First-principles data

Compound & Symmetry & Case & Method & Magnetic moment [μB/atom] \\
\hline
Mo$_{3}$S$_{7}$SeV & P3m1, trigonal & -1% (0001) biaxial strain & DFT (LDA) & 0.00 \\